According to r2SCAN+SOC, In2HfC (space group P63/mmc) has a heat of formation of 0.69 eV/atom. According to r2SCAN meta-GGA, BeMg3Te4 (space group P-4m2, tetragonal) has a heat of formation of -0.86 eV/atom. According to HSE06 hybrid DFT, CdGe3C2 (space group P3m1, trigonal) (remark: doubtful: it includes the strain energy of another functional's geometry) has a heat of formation of 0.97 eV/atom. At the SCAN+rVV10 level, Ti6IrCu (space group I4/mmm, tetragonal) (remark: doubtful: it includes the strain energy of another functional's geometry) shows a heat of formation of -0.37 eV/atom. According to DFT (PBEsol), Sc2CrMnCSi2 (space group Cm) (Cm order with 33% unlike pairs) has a heat of formation of -0.66 eV/atom. At the LAK level, Al2B2P3Sb (space group R3m) (remark: doubtful: it includes the strain energy of another functional's geometry) shows a heat of formation of -0.23 eV/atom. According to DFT (PBEsol), BeCu2PbTe4 (space group Ama2) has a heat of formation of -0.09 eV/atom. According to rVV10, HgCdTe2 (space group R3m, rhombohedral) (remark: doubtful: it includes the strain energy of another functional's geometry) has a heat of formation of -0.20 eV/atom. At the DFT (PBEsol) level, titania-II (space group Pbcn, orthorhombic) shows a heat of formation of -3.15 eV/atom. As measured, TiO2 (phase not stated) has a formation enthalpy of -938.7 kJ/mol (298 K). According to DFT (PBEsol), Cs3NaPd2H4 (space group Amm2) has a heat of formation of -0.19 eV/atom. At the r2SCAN meta-GGA level, PbGe2SSe2 (space group P3m1, trigonal) (remark: doubtful: it includes the strain energy of another functional's geometry) shows a heat of formation of -0.30 eV/atom. At the r2SCAN+D4 level, CuInTe2 (space group Pmn21) (remark: doubtful: it includes the strain energy of another functional's geometry) shows a heat of formation of -0.29 eV/atom. As measured, CuInTe2 (I-42d) has a formation enthalpy of -107.1 kJ/mol. At the rev-vdW-DF2 level, TiSi2C3 (space group P3m1) shows a heat of formation of 0.37 eV/atom. At the HSE06 hybrid DFT level, LuCoAl2 (space group Cmcm, orthorhombic) shows a heat of formation of -0.43 eV/atom. At the WC level, Zr5Cr (space group Cmmm) (remark: doubtful: it includes the strain energy of another functional's geometry) shows a heat of formation of 0.15 eV/atom. At the DFT (PBEsol) level, LaSiBi2 (space group P4/mmm, tetragonal) shows a heat of formation of -0.38 eV/atom. According to DFT (PBEsol), La2Pt5Si2 (space group P4/mmm) has a heat of formation of -1.02 eV/atom. According to MACE-MPA-0 (machine-learned potential), InLuGe2O7 (space group C2/m, monoclinic) has a heat of formation of -2.31 eV/atom. According to revTPSS, Co2Ni3Si10 (space group Immm, orthorhombic) (remark: doubtful: it includes the strain energy of another functional's geometry) has a heat of formation of -0.51 eV/atom. According to r2SCAN meta-GGA, Zr2Ga3 (space group Cmcm, orthorhombic) (remark: doubtful: it includes the strain energy of another functional's geometry) has a heat of formation of -0.63 eV/atom. According to MACE-MPA-0 (machine-learned potential), CeCdPO (space group R-3m, rhombohedral) has a heat of formation of -1.80 eV/atom. At the LAK level, WPt7 (space group I4/mmm, tetragonal) shows a heat of formation of -0.15 eV/atom. According to AM05, BaSnAs (space group P21/m) (remark: doubtful: it includes the strain energy of another functional's geometry) has a heat of formation of -0.69 eV/atom. At the MACE-MPA-0+D3(BJ) (machine-learned potential) level, AgAuS (space group Ima2, orthorhombic) shows a heat of formation of 0.00 eV/atom.